Ti3GaB4 [Pmmm] was studied in r²SCAN, where its bulk elastic modulus equals 205 GPa.
Within r²SCAN, Mg₅VRh₆ [Cmmm] is found to have a bulk elastic modulus of 141 GPa.
Hf₃CuSi₃ [C2/m] was studied in r²SCAN, where its bulk elastic modulus equals 163 GPa.
Within r²SCAN, La₂MgNbO₆ [R3̄] is found to have a bulk elastic modulus of 160 GPa.
Within r²SCAN, post-perovskite CaRhO₃ is found to have a bulk elastic modulus of 175 GPa.
MnMo₆Te₆ [C2/m] was studied in r²SCAN+rVV10, where its bulk elastic modulus equals 39 GPa.
double perovskite Lu₂NiMnO₆ was studied in r²SCAN+U, where its bulk elastic modulus equals 201 GPa.
Within r²SCAN, AgAu2Al2 [P-1] is found to have a bulk elastic modulus of 111 GPa.
Within r²SCAN, Mg₅Ga₄Al₄ [I4/m] is found to have a bulk elastic modulus of 62 GPa.
In experiments on Fe3S (I-4), the bulk modulus is 156 GPa (tetragonal, Cr3P type, 300 K, isothermal, fitted with K' = 3.8, NaCl-B2 pressure scale, X-ray diffraction compression). Fe₃S [I4̄] was studied in r²SCAN, where its bulk elastic modulus equals 139 GPa.
CaLaCrSnO₆ [Pc] was studied in r²SCAN+U, where its bulk elastic modulus equals 177 GPa.
Within r²SCAN, La₂NiB₁₀ [Pbam] is found to have a bulk elastic modulus of 187 GPa.
ErNiAl₂ [Cmcm] was studied in r²SCAN, where its bulk elastic modulus equals 102 GPa.
BiMgO₂F [P2₁/m] was studied in r²SCAN, where its bulk elastic modulus equals 47 GPa.
PdGaSb [F4̄3m] was studied in r²SCAN, where its bulk elastic modulus equals 99 GPa.
Within r²SCAN+rVV10, NiGeS₃ [C2/m] is found to have a bulk elastic modulus of 30 GPa.
La₃Ir₇Ga₂ [R3̄m] was studied in r²SCAN, where its bulk elastic modulus equals 186 GPa.
Within r²SCAN+rVV10, NaH2AsO4·H2O [P21/m] is found to have a bulk elastic modulus of 37 GPa.
Sr₃Pd₃Al₈ [Immm] was studied in r²SCAN, where its bulk elastic modulus equals 49 GPa.
Y₂MgPd₂ [P4/mbm] was studied in r²SCAN, where its bulk elastic modulus equals 81 GPa.
AgVWO₆ [P3̄1c] was studied in r²SCAN, where its bulk elastic modulus equals 91 GPa.
Within r²SCAN, CoPd₄Pt₅ [P4/mmm] is found to have a bulk elastic modulus of 224 GPa.
LaY2ScS4 [P2/m] was studied in r²SCAN, where its bulk elastic modulus equals 94 GPa.
SrRu₄As₁₂ skutterudite was studied in r²SCAN, where its bulk elastic modulus equals 132 GPa.
Within r²SCAN, Mg₄PtAg₂ [R3̄m] is found to have a bulk elastic modulus of 68 GPa.
Within r²SCAN+U, La₃CoAl₂O₉ [P3̄m1] is found to have a bulk elastic modulus of 214 GPa.
Cu2Ga2Te3S [C2] was studied in r²SCAN+rVV10, where its bulk elastic modulus equals 64 GPa.
Within r²SCAN, C15 YIr2 [Fd-3m] is found to have a bulk elastic modulus of 214 GPa.
Within r²SCAN+rVV10, ordered Hg₀.₅Cd₀.₅S [Pna2₁] is found to have a bulk elastic modulus of 62 GPa.
Within r²SCAN, Y₂RuPt₃Al₄ [P4̄m2] is found to have a bulk elastic modulus of 138 GPa.
tavorite-type LiCo(SO₄)F was studied in r²SCAN+U, where its bulk elastic modulus equals 67 GPa.
TiCrSb [Pnma] was studied in r²SCAN, where its bulk elastic modulus equals 94 GPa.